Computed values

Compound	Space group	Case	Functional	Remark	Result
VNbSe$_{4}$	#10	atomically thin sheet, 2-layer stack	PBE+D3(BJ)	doubtful: the k-mesh, or the interpolation on it, may be too coarse	average DOS within approximately ±0.2 eV of the Fermi level 0.526 states/eV per atom; spin polarisation of the electronic states near the Fermi level 5.19 %
SrCu$_{2}$Ga	#166	(11-20) slab, 8.4 Å thick	PBE	-	average DOS within approximately ±0.2 eV of the Fermi level 0.676 states/eV per atom
WMoNi$_{4}$	#12	(1 0 0) slab, 15.2 Å thick	PBEsol	-	average DOS within approximately ±0.2 eV of the Fermi level 0.911 states/eV per atom
Ni$_{3}$Sn$_{4}$	#12	-	PBE	-	average DOS within approximately ±0.2 eV of the Fermi level 0.382 states/eV per atom